Crystal; Symmetry; System; Method; Remark; Result
CuInP₂S₆-type monolayer of AgSbP₂S₆; -; in a form with no polar shift, on its own relaxed lattice; r2SCAN+rVV10; "not checked against measurements; it has no polar well"; energy relative to the polar phase 0.0 meV per 10-atom cell
gas-phase protolysis Ni(Me-amd)2 + HI → Ni(Me-amd)I + HMe-amd; -; HMe-amd: N,N'-dimethylacetamidine, Me-amd: N,N'-dimethylacetamidinate; ωB97M-V//ωB97X-D3(BJ); this method missed its lab check on transition metals' reaction enthalpies; "enthalpy change from reactants to products at 298 K -45.5 kJ mol⁻¹; reaction Gibbs energy ΔrG at 100 °C and 1 bar -70.9 kJ mol⁻¹; reaction Gibbs energy ΔrG at 200 °C and 1 bar -78.6 kJ mol⁻¹; reaction Gibbs energy ΔrG at 300 °C and 1 bar -86.5 kJ mol⁻¹; reaction Gibbs energy ΔrG at 400 °C and 1 bar -94.4 kJ mol⁻¹"
In-Ga-Zn oxide (amorphous, 5:1:3 metal atomic ratio); -; "In atom (bonded to 5 O; 2.36 Å from the defect) at an O vacancy (charge +2; the missing O was bonded to 2 In and 2 Zn; nearest metals Zn at 1.8 Å, Zn at 2.0 Å, In at 2.4 Å, In at 2.4 Å and Ga at 3.1 Å)"; HSE06 on r2SCAN geometries; "such values missed their lab check, which had only other elements; a learned potential made the glass; includes a lasting rearrangement of the glass"; ¹¹⁵In quadrupolar coupling constant C_Q 274 MHz
In-Ga-Zn oxide (amorphous, 1:1:2 metal atomic ratio); -; "O atom (bonded to 1 In, 2 Ga and 1 Zn; 3.36 Å from the defect) at an O vacancy (charge +2; the missing O was bonded to 4 Zn; nearest metals Zn at 2.2 Å, Zn at 2.5 Å, Zn at 2.6 Å, Ga at 3.3 Å and Ga at 3.6 Å)"; r2SCAN; "not checked against measurements; a learned potential made the glass; without the cell's charged background, about 0.2 eV higher per unit of positive charge; with the core hole its sign may differ"; "initial-state O 1s core-level binding energy shift relative to the O average in the defect-free film 0.30 eV; O 1s binding energy shift in the initial-state approximation, relative to the same atom without the defect 0.05 eV"
amorphous In-Ga oxide (In:Ga = 1:5); -; "O atom (bonded to 2 In and 1 Ga; 2.51 Å from the defect) at interstitial H (charge +1; as a hydroxyl; nearest metals Ga at 2.3 Å, Ga at 2.5 Å, Ga at 2.6 Å, Ga at 2.7 Å and Ga at 2.9 Å)"; LAK on r2SCAN geometries; "such values missed their lab check; a learned potential made the glass"; NQCC C_Q for ¹⁷O 4.65 MHz
the reaction Ir(MeCp)(chd)* + O* → Ir(cyclo[C(CH2)CHCHCHCH])(chd)* + OH* on Ir(100); -; chd: 1,3-cyclohexadiene; harmonic transition-state theory on r2SCAN+rVV10//rev-vdW-DF2; "the same calculation in rev-vdW-DF2 missed its lab check on barriers; an adsorbate's ring lies on the surface, and has nearly left its metal"; "base-10 logarithm of the per-site forward rate constant in s⁻¹ at 200 °C and unit coverages 3.9; base-10 logarithm of the per-site forward rate constant in s⁻¹ at 300 °C and unit coverages 5.5; base-10 logarithm of the per-site forward rate constant in s⁻¹ at 400 °C and unit coverages 6.5; log10 kb (s⁻¹ per site, unit coverages) at 300 °C -9.3"
4H-SiC; -; complex of vanadium incorporated on the Si sublattice and the H interstitial, on the quasi-cubic site of Si, net spin 1 μB at charge +1 and 2 μB at charge 0; r2SCAN; such energies were too low in their lab check; "photon energy of vertical emission on electron capture at charge +1, if radiative 1.10 eV; E_opt (vertical), electron photoionization to the conduction band from charge 0 2.00 eV; vertical PL energy, valence band hole captured by the defect at q = 0 0.61 eV; vertical excitation energy from the VBM to the defect level, initial charge state +1 1.50 eV"
zinc-blende GaAs; -; complex of antisite Ga on the As sublattice and N incorporated on the As sublattice, charge -1, spin 1/2, about C1 symmetry, nucleus: Ga with 1 N at 2.07 Å, 1 Ga at 2.43 Å and 2 As at 2.56 to 2.59 Å, 2.43 Å from the atom with the most spin; r2SCAN on HSE06 geometries; -; local spin population from Voronoi analysis 0.030 electrons
monoclinic HfO₂; #14; complex of Sn incorporated on the Hf sublattice and the H interstitial, net spin 0 μB at charge +1 and 1 μB at charge 0; HSE06; "one charge is never the lowest (negative U); such barriers missed their lab check, and real ones can be far lower"; electron capture barrier from Marcus theory (initial charge state +1) 0.00 eV
In₂O₃ with an amorphous structure; -; O atom (bonded to 3 In at 2.12 to 2.16 Å), defect-free, quenched sample 6; r2SCAN; "such values missed their lab check; a learned potential made the glass"; "NQCC C_Q for ¹⁷O 4.11 MHz; quadrupolar asymmetry 0.22"
α-Al₂O₃; #167; complex of C incorporated on the Al sublattice and La incorporated on the Al sublattice, charge +2, spin 1/2, about C1 symmetry, nucleus: Al with 6 O at 1.80 to 1.98 Å, 1.85 Å from the atom with the most spin; PBEsol on HSE06 geometries; the isotropic part lacks core polarization; "²⁷Al isotropic hyperfine coupling constant -17.2 MHz; axial part b of the aluminum-27 hyperfine interaction (A∥ = A_iso + 2b) -0.78 MHz"
Si on C's site near the interface of nitrided SiO2 on the polar faces of 4H-SiC; -; 0.4 Å into the 4H-SiC from interface 2, the C face, (000-1), of 4H-SiC against nitrided SiO2, at a site bonded to 1 O + 3 Si; HISS; "one site in one model; includes a wider rearrangement of the stack; not converged with the cell's size; the same calculation in HSE06 missed its lab check"; effective electron correlation energy, U_eff, of the defect in charge state +1 0.17 eV
2H-MoS₂; -; complex of F incorporated on the S sublattice and N incorporated on the S sublattice, 2H polytype, at the measured lattice, charge -1, Cs symmetry, local vibrational mode: the 4th highest of 5, in a phonon gap; r2SCAN; its lab check passed, but had no case like this; Δω_harm (¹⁴N → ¹⁵N at the defect N) -0.3 cm⁻¹
hafnon (HfSiO₄); -; complex of B incorporated on the Si sublattice and Ti incorporated on the Hf sublattice, in its lowest form at each charge; r2SCAN; "the pair may not be bound; its two charges lie on unlike sites or axes; not checked against measurements"; "(1−/2−) level relative to the valence band maximum 3.87 eV; pressure coefficient of the (-1/-2) charge transition level with respect to the valence band edge 35 meV/GPa; shift per unit pressure of the (-1/-2) trap depth measured from the conduction band edge, EC − ET -10 meV/GPa"
NH₃(ads) → NH₂(ads) + H(ads) on acetylacetonate-covered Mo(110) (1.7 ligands/nm²); -; 1.75 nm² cell, acac: acetylacetonate; RPBE//rev-vdW-DF2; "the search may have missed a lower arrangement of the layer; any barrier to entering the layer is left out"; apparent activation energy relative to the gas-phase reactant 0.55 eV
amorphous solid Mo₃₆Si₅₄N₁₀; -; melt-quenched; r2SCAN on PBEsol geometries; a learned potential made the glass; total DOS per atom at the Fermi energy 0.38 states/(eV atom)
OH-terminated α-cristobalite SiO₂(101) with 4.9 single Si-OH groups per nm²; -; "band of the C-C stretch of CH3 bonded to C (mixed with the rock of CH3 bonded to C; the higher in wavenumber of 2 such; one mode per cell) at the reacting site after the step O-HfCl3* + iPrOH → O-HfCl2(OiPr)* + HCl (earlier: HfCl4 binds at O-H and loses Cl as HCl), 1.6 nm² cell"; r2SCAN+rVV10; "such values missed their lab check in r2SCAN+rVV10; the product may have lower forms"; "harmonic frequency ω 1151 cm⁻¹; harmonic frequency with H replaced by D 913 cm⁻¹"
SiCl4 adsorbed on Ni-terminated δ-Ni2Si(100) (axes b < a < c) precovered with 22.9 Ni per nm²; -; 1.05 nm² cell; optB88-vdW//rev-vdW-DF2; the same calculation in rev-vdW-DF2 missed its lab check on clean surfaces; "adsorption energy E_ads (negative = bound) -0.99 eV; change in adsorption energy relative to the clean surface (positive = weaker binding) -0.01 eV"
binding of C₂H₃O₂⁻ to [Ag(C₂H₃O₂)(H₂O)₂] in water to give [Ag(C₂H₃O₂)₂(H₂O)]⁻ and H₂O; -; ligand, in any protonation state: acetate; PBE0-D3(BJ)/SMD//B3LYP-D4 with 12 explicit outer waters; "the same calculation in ωB97M-V/SMD missed its lab check; the method's mean absolute error on like measurements is 3.3 log units"; decadic logarithm of the complexation constant at 25 °C -0.4
oxidation of the Ge–Si bond in the SiGe cluster model GeH(OH)₂-SiH₃ by H₂O₂ in aqueous solution; -; 3 further explicit waters, etchant at 1 mol/L, multistep oxidation; PBE0-D3(BJ)/SMD//B3LYP-D4; "this method missed its lab check; in ωB97M-V/SMD it lies below a neighboring minimum, so is no barrier from that side"; Gibbs energy at 25 °C of the second transition state, where the germanium–silicon bond breaks, referenced to infinitely separated reactants 74.7 kJ mol⁻¹
ZnSe; #216; in tension along [111], other stresses relaxed; r2SCAN; -; "separation of the zinc–selenium neighbours most extended by the load at 12.5% applied tensile strain 2.707 Å; separation of the zinc–selenium neighbours most extended by the load at 13.6% applied tensile strain 2.754 Å; separation of the zinc–selenium neighbours most extended by the load at 15% applied tensile strain 2.827 Å; separation of the zinc–selenium neighbours most extended by the load at 17.5% applied tensile strain 2.984 Å"
clean NiAl(110); -; ordered monolayer of the phosphonic acid C10H6F17O3P (R-PO(OH)2 → RPO3H* + ½ H2, R = 1H,1H,2H,2H-perfluorodecyl); rev-vdW-DF2; "not checked against measurements; a small difference, which magnifies errors"; "grafting energy per additional molecule between grafting densities of 2.47 and 2.89 nm⁻² (negative = favourable) -3.1 eV; grafting energy per additional molecule between grafting densities of 2.89 and 3.46 nm⁻² (negative = favourable) -2.7 eV"
reactant complex of the gas-phase ligand exchange AlH(CH3CH(CH3)O)(CH3) + BH3 → AlH2(CH3CH(CH3)O) + BH2CH3; -; singlet; PBE0-D3(BJ)//ωB97X-D3(BJ); not checked against measurements; H_rel (298 K, separated reactants as zero) -180.4 kJ mol⁻¹
orthorhombic Pmc2₁ MgZnO₂ with Al at 1.3×10²¹ cm⁻³ on 6.25% of Mg sites; -; ordered alloy, periodic array of neutral dopants, at the undoped r2SCAN lattice, no spin-orbit coupling; r2SCAN; not checked against measurements; height of the Fermi level above the conduction band bottom 1.090 eV